{"compound": "NbMoSe4", "space_group": "Cm, #8", "method": "r2SCAN+D3(BJ)", "shortest Nb–neighbor distance in the first coordination shell [Å]": 2.568, "d_max from Nb to its first coordination shell [Å]": 2.591}
{"compound": "Hf2Nb2Mo2C5", "space_group": "Cm, #8", "method": "DFT (r2SCAN)", "shortest Nb–neighbor distance in the first coordination shell [Å]": 2.101, "d_max from Nb to its first coordination shell [Å]": 2.301}